1. Ni₄P₂Ta (space group P4₂/mnm, tetragonal): PBEsol+DMFT largest lasting moment of a d shell in the paramagnet 0.068 μB, largest instantaneous moment of a d shell 0.984 μB, mass enhancement of the quasiparticles 1.228